Measurements on FeBeSi (Γ) find a density of 5.13 g/cm³. When FeBeSi in Fdd2 is calculated with r2SCAN meta-GGA, the crystal density is 5.38 g/cm³, the energy relative to the most stable decomposition products is -12 meV atom⁻¹ and the crystal binding energy relative to isolated atoms is 4.65 eV atom⁻¹.

When Nb₃Hf₅ in Pmma is calculated with r2SCAN meta-GGA, the crystal density is 11.71 g/cm³, the energy relative to the most stable decomposition products is 14 meV atom⁻¹, the crystal binding energy relative to isolated atoms is 6.37 eV atom⁻¹ and the density of states at the Fermi energy is 0.89 per eV per atom.

When Co₅Mn₂Sb in Amm2 is calculated with r2SCAN meta-GGA, the crystal density is 8.65 g/cm³, the energy relative to the most stable decomposition products is 68 meV atom⁻¹, the crystal binding energy relative to isolated atoms is 4.15 eV atom⁻¹ and the density of states at the Fermi energy is 0.41 per eV per atom.

When Lu7ZrFe8C8 in P-4m2 is calculated with r2SCAN meta-GGA, the crystal density is 8.78 g/cm³, the crystal binding energy relative to isolated atoms is 5.92 eV atom⁻¹ and the density of states at the Fermi energy is 0.203 per eV per atom.

We ran r2SCAN+rVV10 on WMn₄Cu₂Te₈ in P-42m and found that its crystal density is 6.06 g/cm³, its energy relative to the most stable decomposition products is 37 meV atom⁻¹ and its crystal binding energy relative to isolated atoms is 3.68 eV atom⁻¹.

We ran r2SCAN meta-GGA on ZrFe2Ge2 in I4/mmm and found that its crystal density is 7.51 g/cm³, its energy relative to the most stable decomposition products is 50 meV atom⁻¹, its crystal binding energy relative to isolated atoms is 4.91 eV atom⁻¹ and its density of states at the Fermi energy is 0.27 per eV per atom.

We ran r2SCAN+rVV10 on AgC₂Sb in P-1 and found that its crystal density is 6.26 g/cm³, its energy relative to the most stable decomposition products is 52 meV atom⁻¹, its crystal binding energy relative to isolated atoms is 5.29 eV atom⁻¹ and its density of states at the Fermi energy is 0.11 per eV per atom.

When Sn₃Sc₄O₁₂ in P-1 is calculated with r2SCAN+rVV10, the crystal density is 5.52 g/cm³ and the crystal binding energy relative to isolated atoms is 6.19 eV atom⁻¹.

We ran r2SCAN meta-GGA on FeMgCaTe₃ in P1 and found that its crystal density is 4.73 g/cm³, its energy relative to the most stable decomposition products is 80 meV atom⁻¹ and its crystal binding energy relative to isolated atoms is 3.50 eV atom⁻¹.

We ran r2SCAN+U on potassium ferrite in Pbca and found that its crystal density is 3.37 g/cm³ and its energy relative to the most stable decomposition products is -57 meV atom⁻¹.

In experiments on SmN (Fm-3m), the density is 8.5 g/cm³. When samarium mononitride in Fm-3m is calculated with r2SCAN meta-GGA, the crystal density is 8.42 g/cm³ and the energy relative to the most stable decomposition products is -287 meV atom⁻¹.

When CoGeS₄ in P2/m is calculated with r2SCAN+rVV10, the crystal density is 4.31 g/cm³, the energy relative to the most stable decomposition products is 120 meV atom⁻¹, the crystal binding energy relative to isolated atoms is 3.89 eV atom⁻¹ and the density of states at the Fermi energy is 0.39 per eV per atom.

When Ti4CrMnInAl in Pmm2 is calculated with r2SCAN meta-GGA, the crystal density is 5.48 g/cm³, the energy relative to the most stable decomposition products is 3 meV atom⁻¹, the crystal binding energy relative to isolated atoms is 4.20 eV atom⁻¹ and the density of states at the Fermi energy is 0.45 per eV per atom.

When B6Sb in R-3m is calculated with r2SCAN+rVV10, the crystal density is 4.31 g/cm³ and the energy relative to the most stable decomposition products is -1 meV atom⁻¹.

We ran r2SCAN meta-GGA on In₂MgSr₂N₄ in C2/m and found that its crystal density is 5.41 g/cm³, its energy relative to the most stable decomposition products is 219 meV atom⁻¹ and its crystal binding energy relative to isolated atoms is 3.66 eV atom⁻¹.

When PtGe₂O₆ in P4₂/mnm (spin polarisation off) is calculated with r2SCAN meta-GGA, the crystal density is 8.18 g/cm³ and the crystal binding energy relative to isolated atoms is 4.81 eV atom⁻¹.

When SrAu3Al4 in P4/mmm is calculated with r2SCAN meta-GGA, the crystal density is 8.12 g/cm³, the energy relative to the most stable decomposition products is -1 meV atom⁻¹, the crystal binding energy relative to isolated atoms is 3.91 eV atom⁻¹ and the density of states at the Fermi energy is 0.37 per eV per atom.

We ran r2SCAN meta-GGA on MoYSr₃O₆ in R-3c and found that its crystal density is 5.57 g/cm³ and its crystal binding energy relative to isolated atoms is 5.87 eV atom⁻¹.

We ran r2SCAN+rVV10 on BiPtAlSe4 in P21/m and found that its crystal density is 6.58 g/cm³, its energy relative to the most stable decomposition products is 176 meV atom⁻¹, its crystal binding energy relative to isolated atoms is 3.79 eV atom⁻¹ and its density of states at the Fermi energy is 0.17 per eV per atom.

When Bi₃O₄ in I4/mmm is calculated with r2SCAN+rVV10, the crystal density is 9.43 g/cm³, the energy relative to the most stable decomposition products is 177 meV atom⁻¹, the crystal binding energy relative to isolated atoms is 3.82 eV atom⁻¹ and the density of states at the Fermi energy is 0.28 per eV per atom.

When GdInO2 in C2/c is calculated with r2SCAN meta-GGA, the crystal density is 7.43 g/cm³, the energy relative to the most stable decomposition products is 362 meV atom⁻¹ and the crystal binding energy relative to isolated atoms is 5.38 eV atom⁻¹.

When Al₄O₅ in P2₁/c (spin polarisation off) is calculated with r2SCAN meta-GGA, the crystal density is 3.53 g/cm³, the crystal binding energy relative to isolated atoms is 6.18 eV atom⁻¹ and the density of states at the Fermi energy is 0.018 per eV per atom.

We ran r2SCAN meta-GGA on RuTlO₄ in P2/c and found that its crystal density is 8.22 g/cm³, its energy relative to the most stable decomposition products is 31 meV atom⁻¹ and its crystal binding energy relative to isolated atoms is 4.22 eV atom⁻¹.

When Mo₃MgO₆ in Pc is calculated with r2SCAN+U, the crystal density is 5.87 g/cm³ and the energy relative to the most stable decomposition products is 57 meV atom⁻¹.